| compound | space group | case | measured | functional | result |
|---|---|---|---|---|---|
| Co2HfSi | Pnma, No. 62 | - | - | r²SCAN | energy of formation -0.5 eV/atom |
| B4AsP3 | Pmn2_1, No. 31 | - | - | r2SCAN+rVV10 | energy of formation -0.4 eV/atom |
| Ta8Mo4SbSe23 | Cm, No. 8 | - | - | r2SCAN+rVV10 | density 8.05 g/cm³; energy above competing phases 21 meV/atom; cohesive energy 5.15 eV/atom; states at Fermi level 0.31 per eV per atom |
| W2Ge | P4/nmm, No. 129 | - | - | r²SCAN | energy of formation 0.1 eV/atom |
| Zr2SbN2 | P6_3/mmc, No. 194 | - | - | r²SCAN | density 6.54 g/cm³; energy above competing phases 101 meV/atom; cohesive energy 6.16 eV/atom; states at Fermi level 0.27 per eV per atom |
| Al3Si11C10N4 | P-4m2 | dilute Cu solute | - | GGA-PBEsol | heat of solution of Cu -0.22 eV; heat of solution of Cu at saturation -0.07 eV; change of volume by one atom of Cu 4.0 Å³; excess of the heat at saturation over that from the element 0.16 eV |
| MnSi | P4/mmm, No. 123 | - | MnSi (P213): saturation moment per atom = 0.2 μB (below Curie temperature) | r²SCAN | net moment 0.0 μB/atom |
| Ti3Mo2Si3C | P6_3/mcm, No. 193 | face: (0 0 1) | - | r²SCAN | share of the equilibrium shape on {0001} 4 % |